Within vdW-DF-C09, Zr2Ir3In2 in R-3m (remark: doubtful: it includes the strain energy of another functional's geometry) is found to have a formation enthalpy of -0.6 eV per atom.
Cd7ZnSe8 in P3m1 was studied in DFT (PBEsol), where its formation enthalpy equals -0.6 eV per atom.
RbNaPtF6 in P312 was studied in HSE06 hybrid DFT, where its formation enthalpy equals -2.2 eV per atom.
Within DFT-LDA, Ga4Te3Se in P3m1 is found to have a formation enthalpy of -0.3 eV per atom.
BaCuSn in P-6m2 was studied in RPA@r2SCAN (remark: doubtful: it includes the strain energy of another functional's geometry), where its formation enthalpy equals -0.4 eV per atom.
Cu2InGaSeS3 in Cm was studied in HSE06 hybrid DFT, where its formation enthalpy equals -0.7 eV per atom.
Mn2BiS in R-3m was studied in r2SCAN meta-GGA, where its formation enthalpy equals -0.5 eV per atom.
Within PET-MAD-S 1.6 (machine-learned potential), Pt3Pd3Ag3In2Ga in Cmm2 is found to have a formation enthalpy of -0.4 eV per atom.
Within r2SCAN meta-GGA, Mg3ZnGe8 in R-3m is found to have a formation enthalpy of 0.0 eV per atom.
Within DFT-LDA, MgHfRuPt in F-43m is found to have a formation enthalpy of -0.8 eV per atom.
zirconium disulphide in C2/m was studied in DFT (PBEsol), where its formation enthalpy equals -1.5 eV per atom. Experiment gives ZrS2 (hexagonal, P-3m1) a formation enthalpy of -577.4 kJ/mol (298 K).
NaAcPb2S4 in I4/mmm was studied in r2SCAN+rVV10, where its formation enthalpy equals -1.5 eV per atom.